Calculated properties

compound	space group	case	functional	remark	result
aqueous-phase scission of the zirconium–oxygen bond in Zr(OH)3-OZr(OH)3 (a molecular model for ZrO2) by HF	-	6 further explicit waters, etchant at 1 mol/L, a second alternative to the lowest path found, a path on which the metal first binds the new group	PBE0-D3(BJ)/SMD//B3LYP-D4	this method missed its lab check; the metal has fewer neighbors than in many solids, so may react far more easily than its film; the metal may hold too few waters; ωB97M-V's barriers on metals are below measured ones; forms with a further bridge, which can be much lower, were left out	activation free energy at 25 °C (largest rise from the reactants or any earlier minimum) 46.1 kJ mol⁻¹
amorphous oxide of In and Ga in the atomic ratio 1:5	-	O atom (of a hydroxyl; neighbours Ga at 1.88 Å (which has 4 O), In at 2.14 Å (6 O); H at 0.973 Å; 0.97 Å from the defect) at interstitial H (charge +1; as a hydroxyl; nearest metals Ga at 2.4 Å, Ga at 2.6 Å, In at 2.7 Å, Ga at 2.9 Å and Ga at 3.6 Å)	r2SCAN with half a core hole	such values missed their lab check; a learned potential made the glass	O K-edge XAS onset shift vs. the same atom in the defect-free structure 1.73 eV; O K-edge XAS centroid shift vs. the same atom in the defect-free structure 1.05 eV
cubic Y2O3	Ia-3	Ge on Y's site next to N on O's site, charge -2, on the Y site with 6 O at 2.28 Å	r2SCAN meta-GGA	such values missed their lab check	O 1s EB(defective) − EB(pristine) in the initial-state picture for an atom 2.4 Å from the defect centre -0.46 eV; O 1s EB(defective) − EB(pristine) in the initial-state picture for an atom 2.5 Å from the defect centre -0.71 eV; O 1s EB(defective) − EB(pristine) in the initial-state picture for an atom 3.1 Å from the defect centre -0.91 eV; O 1s EB(defective) − EB(pristine) in the initial-state picture for an atom 3.2 Å from the defect centre -1.03 eV; O 1s EB(defective) − EB(pristine) in the initial-state picture for an atom 3.4 Å from the defect centre -0.48 eV; O 1s EB(defective) − EB(pristine) in the initial-state picture for an atom 3.6 Å from the defect centre -0.50 eV
amorphous In-Ga-Zn oxide (In:Ga:Zn = 5:1:6)	-	O atom (bonded to 2 In, 1 Ga and 1 Zn at 1.85 to 2.28 Å), defect-free, quenched sample 7	LAK on r2SCAN geometries	such values missed their lab check; a learned potential made the glass	¹⁷O quadrupole coupling constant (C_Q) -1.76 MHz
zinc-blende indium phosphide	-	Li(In) center, in the q = -2 charge state	PBEsol (partly with r2SCAN force constants) + T-matrix	not checked against measurements; the defect's scattering is probably a little low; a charged defect's resonance can depend on the cell's size; the change in the bonds probably reaches beyond the atoms calculated	lowest frequency of resonant phonon scattering, identified from phase shifts, sharp or broad 2.8 THz
amorphous In-Ga-Zn oxide (In:Ga:Zn = 2:1:3)	-	O atom (bonded to 1 In and 3 Zn; 3.21 Å from the defect) at an O vacancy holding one H (charge +1; as H on metal; the missing O was bonded to 2 In and 2 Zn; nearest metals Zn at 2.0 Å, In at 2.1 Å, In at 2.4 Å, Zn at 2.5 Å and Zn at 3.5 Å)	r2SCAN meta-GGA	such values missed their lab check; a learned potential made the glass	¹⁷O quadrupole coupling constant (C_Q) 1.86 MHz; electric-field-gradient (EFG) asymmetry η 0.76
polar orthorhombic (Pca21) Hf0.5Zr0.5O2	-	(101) film, +2% biaxial strain, Hf16Zr16O64 SQS cell, homogeneous polarization switching with polar and spacer layers interchanged	r2SCAN meta-GGA	not checked against measurements	c-axis spontaneous polarization, half the polarization change on switching 45.7 μC/cm²
sphalerite-type cadmium telluride	-	K(i) center	r2SCAN+rVV10 with HSE06 band edges	a lower state may be missing	q_max (stable charge states) 1 e; lowest stable charge state q 0.00 e
cubic BN (F-43m) with C on 1.56% of the N sites (1.3×10²¹ cm⁻³)	-	periodic array of neutral dopants, at the undoped r2SCAN lattice, site symmetry 3m, no spin-orbit coupling	HSE06 on r2SCAN geometries	not checked against measurements	calculated intrinsic band gap of the host material 5.786 eV
inward diffusion of N at the Si-terminated IrSi(011) surface	-	axes b < a < c, the most weakly bound atom of an adsorbed layer of 5.1 N atoms/nm² (4 per cell), with the others left on the surface, from its most stable site up to 2.15 Å deep to that 2.15 to 4.3 Å deep	BEEF-vdW + harmonic transition-state theory on rescaled rev-vdW-DF2 geometries and vibrations	not checked against measurements; the layer reconstructs the surface, and other reconstructions may be lower; a whole plane shifted sideways, so it may depend on the slab's size; metastable, as a structure with another adatom moved lies lower	rate constant at 200 °C expressed as log₁₀(k/s⁻¹) -4.2; rate constant at 300 °C expressed as log₁₀(k/s⁻¹) -1.2; rate constant at 400 °C expressed as log₁₀(k/s⁻¹) 1.0
an O vacancy near the interface of SiO2 on the polar faces of GaN	-	1.1 Å into the amorphous SiO2 from interface 2, the N face, (000-1), of GaN against SiO2, total charge 0, reaction: Si-Si + H2 → Si-H + H-Si	HSE06 hybrid DFT	one path at one site in one model; not checked against measurements	initial-state energy relative to the isolated neutral site and gas-phase H2 0.04 eV; ETS − E(site⁰) − E(H2, gas) 2.56 eV; final-state energy relative to the isolated neutral site and gas-phase H2 0.70 eV
crystalline CuCl	F-43m	etch reaction CuCl(s) + CH3CN(g) → CuCl(CH3CN)(g)	r2SCAN+rVV10	-	overall ΔE per removed atom 0.49 eV
6-fold site of α-AlF3(01-12)	-	reaction Al(PMe3)* + PMe3(g) → Al(PMe3)2* at a top Al atom (originally bonded to 6 F), 1.92 nm² surface cell	ωB97M-V//r2SCAN+rVV10	not checked against measurements; a state may be metastable	reaction energy of ligand uptake 0.73 eV
cubic scandium trialuminide (Al3Sc)	Pm-3m	K diffusion via vacancies, Al-site substitutional–vacancy pair, vacancy also on the Al site	r2SCAN meta-GGA	-	Q_Bader(K), lowest-energy state 0.52 e; m_K, lowest-energy state 0 μB; ground-state relaxation volume 16.6 Å³; shortest K–Sc interatomic distance in the most stable configuration 2.74 Å; shortest K–Al interatomic distance in the most stable configuration 2.82 Å
adsorbate-free Pt (111) facet	-	Cl atom (bonded to Mo, and to Pt of the surface; Cl-Mo 2.73 Å, Cl-surface Pt 2.34 Å) of intact adsorbed MoO2Cl2, areal coverage of 0.94 per square nanometer	r2SCAN ΔSCF on r2SCAN+rVV10 geometries	not checked against measurements; partly dissociated, with a bond stretched by over 18%	ΔBE(Cl 2p3/2) vs. Cl bonded to Mo in MoO2Cl2(g) (adsorbate-free surface work function Φ added) -3.33 eV; Cl 2p3/2 BE shift, initial-state part (adsorbate-free surface WF added, reference: Cl bonded to Mo in gas-phase MoO2Cl2) -0.36 eV; Cl 2p3/2 BE shift due to final-state effects, referenced to Cl bound to Mo in MoO2Cl2 vapor (WF of the adsorbate-free surface added to the BE) -2.97 eV
F in hcp Ru at the symmetric tilt grain boundary with boundary plane (11-24) and rotation axis [1-100]	-	best interstitial site found, one segregated atom per 0.65 nm² of boundary plane	r2SCAN meta-GGA	this method missed its lab check	E_seg relative to a substitutional site in bulk Ru (negative if bound) -1.82 eV
the reaction MoOBr2* → MoBr2* + O* on Mo/Si-terminated tetragonal MoSi2(110)	-	-	rev-vdW-DF2	this method missed its lab check	energy barrier for the surface reaction from the adsorbed initial state 0.95 eV
amorphous Ga-Zn oxide (Ga:Zn = 5:1)	-	O atom (bonded to 2 Ga and 1 Zn; 3.15 Å from the defect) at an O vacancy holding one H (charge +1; as H on metal; the missing O was bonded to 3 Ga; nearest metals Ga at 1.7 Å, Ga at 2.3 Å, Ga at 2.5 Å, Ga at 2.9 Å and Ga at 3.3 Å)	HSE06 on r2SCAN geometries	such values missed their lab check; a learned potential made the glass	¹⁷O quadrupole coupling constant (C_Q) 5.31 MHz
Co monomer on Cu(100) with a quarter of the first-layer atoms replaced by Pt	-	-	DFT (PBEsol)	not checked against measurements; the added element's arrangement is assumed	adatom migration barrier for hopping in the most favourable direction 0.800 eV; energy barrier for the exchange mechanism with a surface atom 0.939 eV
HfZrO4	Cmmm	Sr on Hf's site	r2SCAN meta-GGA	-	strontium Bader net charge at a total defect charge of -2 1.59 e
initially bare W(100), after adsorbing 7.5 F per nm²	-	reaction HF(g) → F(surface) + 1/2 H2(g), 0.80 nm² cell	rev-vdW-DF2//r2SCAN+rVV10	r2SCAN+rVV10 missed its lab check; r2SCAN+rVV10's magnetism here may be an artefact	mean differential reaction energy over the range from zero to this coverage -1.79 eV
gaseous Co(O2CH)2	-	name: bis(formato)cobalt	binary-encounter-Bethe (BEB) theory on Hartree-Fock orbitals with an ωB97M-V threshold	not checked against measurements	ionization rate constant Kiz for Maxwellian electrons at Te = 2 eV 7e-17 m³/s
ZB gallium arsenide	-	C(As) center, in the q = -1 charge state	HSE06 (partly with r2SCAN force constants) + T-matrix	not checked against measurements; the defect's scattering is probably a little low; a charged defect's resonance can depend on the cell's size	lowest frequency of resonant phonon scattering, identified from phase shifts, sharp or broad 3.5 THz
Co growth on Co(0001) by thermal ALD with Co(tmeda)Cl2 and CH3CH2OH pulses, in that order	-	doses: 10 Pa for 2 s then 100 Pa for 10 s, with 5 s purges, tmeda: tetramethylethylenediamine	a mean-field microkinetic model on optB88-vdW//rev-vdW-DF2 (worse than guessing on published processes)	this model missed its lab check; the model has no sink for the precursor's carbon, so any that stays limits growth; no growth of Co, with solid C favoured; that may be false, as this functional puts deposition too far uphill	net per-cycle Co growth at 100 °C 0.00 atoms/nm²; net per-cycle Co growth at 200 °C 0.00 atoms/nm²
amorphous In-Ga oxide (In:Ga = 3:1)	-	O atom (bonded to 3 In and 1 Ga at 1.98 to 2.26 Å), defect-free, quenched sample 6	LAK on r2SCAN geometries	such values missed their lab check; a learned potential made the glass	¹⁷O quadrupole coupling constant (C_Q) -2.37 MHz
Zn at the Σ3 (112)[1-10] symmetric tilt grain boundary in fcc Rh	-	one solute atom per 0.71 nm²	RPBE	the same calculation in r2SCAN missed its lab check	E_seg,min (from a bulk Rh substitutional site, negative if bound) -0.10 eV
sapphire (alumina)	-	Zr(Al)–Ge(Al) complex, charge -2, atom: Zr with 6 O at 2.00 to 2.24 Å, part of the defect	r2SCAN ΔSCF	such values missed their lab check, which had only other elements; less sure, as charge may have moved towards the hole	Zr 3d core-level binding energy shift relative to substitutional Zr on the Al site in charge state +1 -3.24 eV; final-state screening term in ΔEB(Zr 3d) relative to Zr_Al(q = +1) -0.55 eV
amorphous oxide of Ga and Zn in the atomic ratio 1:2	-	O atom (bonded to 1 Ga and 3 Zn; 2.91 Å from the defect) at an O vacancy with one H 2.1 Å away (charge +1; as H on metal; the missing O was bonded to 3 Ga; the metals nearest to the vacant site are Ga at 1.9 Å, Ga at 2.2 Å, Ga at 2.4 Å, Zn at 2.6 Å and Zn at 2.7 Å)	r2SCAN meta-GGA	such values missed their lab check; a learned potential made the glass	¹⁷O quadrupole coupling constant (C_Q) -3.09 MHz; electric-field-gradient (EFG) asymmetry η 0.80
8-formula-unit perovskite BaTiO3 supercell with 1 K for Ba and 1 Ta for Ti	-	single quasirandom supercell with Cm symmetry at zero stress	r2SCAN+rVV10	not checked against measurements	O weight at the valence band maximum (VBM) 0.99; Ti-projected weight of the conduction band edge 0.77; Ta-projected weight of the conduction band edge 0.14; O-projected weight of the conduction band edge 0.08
the product complex of the gas-phase ligand exchange WH3F3 + BH3 → WH4F2 + BH2F	-	singlet	ωB97X-D3(BJ)	-	W–F distance (bond broken in the reaction) 3.37 Å; MBO(W–F) for the bond broken during the reaction 0.02; B–H distance (bond broken in the reaction) 1.35 Å; MBO(B–H) for the bond broken during the reaction 0.56; separation of the tungsten and hydrogen atoms between which the reaction forms a bond 1.93 Å; W–H Mayer BO (bond made in the reaction) 0.32
gas-phase dissociation AlMe2(NC4H8) → AlMe2 + NC4H8	-	ligand: pyrrolidino	CCSD(T)//ωB97X-D3(BJ)	not checked against measurements	D_0 4.12 eV
amorphous indium gallium zinc oxide with an atomic ratio of In:Ga:Zn = 1:1:4	-	O atom (bonded to 1 In and 3 Zn; 3.04 Å from the defect) at an O vacancy with one H 2.9 Å away (charge -1; as H on metal; the missing O was bonded to 4 Zn; the metals nearest to the vacant site are Zn at 1.1 Å, Zn at 1.6 Å, Zn at 2.2 Å, Zn at 3.2 Å and Zn at 3.3 Å)	HSE06 on r2SCAN geometries	such values missed their lab check; a learned potential made the glass; metals trap two of the electrons, and in HSE06 such forms are almost never as stable as charge +1; includes a lasting rearrangement of the glass	¹⁷O quadrupole coupling constant (C_Q) 2.66 MHz